DFT results

zincblende cobalt(II) oxide(110) | the study of adsorption in HSE06 (starting from r2SCAN's structures) | HSE06 ΔE_ads(H): 0.26 eV
CuGaGeS₄ in I-4 | r2SCAN+rVV10 | total magnetic moment per atom: 0.00 μ_B/atom
Ag₂SnSe₃(010) in Cmc2₁ | r2SCAN (remark: perhaps lowered by a distortion) | surface energy per unit area: 0.23 J/m2
orthorhombic perovskite gadolinium orthogallate, N at an interstitial site (Nᵢ) | r2SCAN | binding energy of an extra nitrogen atom to the host lattice: -5.02 eV | lattice volume expansion due to a single nitrogen interstitial: 13.0 Å³ | Δμ_tot of the cell upon incorporation of a single N atom: 1 μB
dibarium trisilicate (Ba₂Si₃O₈) in P2₁, Cd at an interstitial site (Cdᵢ) | the study of a defect (r2SCAN, against HSE06's band edges) | E_form (mid-gap Fermi level, growth conditions favoring the defect): 2.15 eV | energy to form the interstitial from its elemental reservoir at a mid-gap Fermi level: 2.15 eV
Ag2CdSiSe2S2 in Pc | r2SCAN | ρ_calc: 5.00 g/cm³ | decomposition energy ΔE_d (compound minus competing phases): 11 meV/atom | cohesive energy (E_coh): 3.33 eV per atom
TlAgO₂ in R-3m | HSE06 | calculated VBM–CBM gap: 0.29 eV
ZnF2 in Pbcn | HSE06 | calculated VBM–CBM gap: 6.29 eV; vs observed: ZnF2 (P42/mnm): band gap = 7.0 eV